First-principles data

With optB88-vdW//rev-vdW-DF2, we obtain for Ti(C₆H₆)₂* dissociating to Ti(C₆H₆)* + C₆H₆* on Si/Ti-terminated C54 TiSi₂(131) in the a < b < c axis convention (remark: the same calculation in rev-vdW-DF2 missed its lab check; the saddle is mainly another motion than the bond's breaking) an ETS − EIS, with the adsorbed reactant as initial state of 0.55 eV and a saddle-point energy with respect to the gaseous reactant of -0.94 eV. With RPBE//rev-vdW-DF2, we obtain for the fragmentation of adsorbed CH₂CC into CH₂ and C2 adspecies on Al-terminated Ni₂Al₃(10-11) an ETS − EIS, with the adsorbed reactant as initial state of 1.27 eV. With RPBE//rev-vdW-DF2, we obtain for the reaction SiHBr₃* → SiHBr₂* + Br* on Si-terminated ZrSi₂(021) (axes c < a < b) (remark: the saddle is mainly another motion than the bond's breaking; the reactant is unbound in this method, so this means little) an ETS − EIS, with the adsorbed reactant as initial state of 0.35 eV. Calculations on the elementary step CH₃OH* ⟶ CH₂OH* + H* on a Rh(211) surface precovered with hexafluoroacetylacetonate at 1.7 nm⁻² (1.78 nm² cell, hfac: hexafluoroacetylacetonate) with optB88-vdW//rev-vdW-DF2 (remark: the same calculation in rev-vdW-DF2 missed its lab check on clean surfaces' barriers; the layer has a lower arrangement that the search missed; the layer rearranges into a higher form than its reference, and a lower one may exist; the search may have missed a lower arrangement of the layer) yield an ETS − EIS, with the adsorbed reactant as initial state of 0.73 eV and a reverse reaction barrier with respect to separately adsorbed products of 0.71 eV. Calculations on AlClI₂* → AlClI* + I* on Al/Cu-terminated θ-CuAl₂(101) with optB88-vdW//rev-vdW-DF2 (remark: the same calculation in rev-vdW-DF2 missed its lab check) yield an ETS − EIS, with the adsorbed reactant as initial state of 0.00 eV and a saddle-point energy with respect to the gaseous reactant of -1.89 eV. Calculations on the reaction Ni(CH2CHCH2)(Cp)* → Ni(CH2CHCH2)* + (Cp)* on Al/Ni-terminated NiAl(110) precovered with 4.3 C2H5 per nm² (in-plane cell area 0.94 nm²) with RPBE//rev-vdW-DF2 (remark: the layer rearranges into a higher form than its reference, and a lower one may exist; a lower path, on which other bonds change too, may exist; a lower path may have been missed; only an estimate, as no saddle converged; the reactant is unbound in this method, so this means little) yield an ETS − EIS, with the adsorbed reactant as initial state of 3.75 eV. With RPBE//rev-vdW-DF2, we obtain for the reaction AlI3* → AlI2* + I* on Al-terminated γ-TiAl(110) precovered with 8.8 CH3 per nm² (in-plane cell area 1.37 nm²) (remark: the surface itself rearranges; an adsorbed state may be short-lived; it may split as it lands; the layer has a lower arrangement that the search missed; the barrier may be too high, as the path starts above the reactants' lowest state; the saddle has no imaginary mode on a rigid slab; the search may have missed a lower arrangement of the layer; may include a further rebuilding of the surface; the layer is metastable; the reactant is unbound in this method, so this means little) an ETS − EIS, with the adsorbed reactant as initial state of 1.17 eV. With RPBE//rev-vdW-DF2, we obtain for the reaction Si2H6* → 2 SiH3* on Si-terminated CoSi2(111) precovered with 0.7 iPr-dad per nm² (1.49 nm² cell, iPr-dad: 1,4-diisopropyl-1,4-diazabutadiene) (remark: the reactant is unbound in this method, so this means little) an ETS − EIS, with the adsorbed reactant as initial state of 1.01 eV.